Simulation summary

trigonal gallium tin fluoride Ga2SnF8 (space group P-3m1) was studied in r²SCAN shifted to the HSE06 gap, where its RI at 589 nm (polarization ⊥ c) equals 1.63 and its real part of the refractive index for E ∥ c at 589 nm equals 1.70. Within r²SCAN+rVV10 shifted to the HSE06 gap, monoclinic InSbSe (space group Cm) is found to have a 589 nm refractive index for polarization 42° off the c-axis of 3.89, a refractive index n at 17° from [100] (λ = 589 nm) of 4.48 and a refractive index n along [010] at λ = 589 nm of 4.41.